DFT results

formula & symmetry & method & result \\
\hline
Ba$_2$Zr$_2$Al$_7$ & P$\bar{3}$m1 & DFT-r2SCAN & ΔE$_f$ -0.35 eV/atom \\
Zn$_7$Be$_{15}$Ga$_2$Te$_{24}$ & P1 & r2SCANh & theoretical band gap with SOC 1.55 eV; density 5.28 g/cc; ΔE vs. competing phases 60 meV/atom \\
(100)-oriented Ba$_2$Ac$_2$GeSe$_2$S surface & Pmma & r2SCAN+rVV10 & E$_{surf}$ 0.54 J/m^2 \\
Sr$_2$(SeO$_4$)$_2$·H$_2$O & P3$_1$21 & DFT-HSE06 & theoretical electronic band gap 6.08 eV \\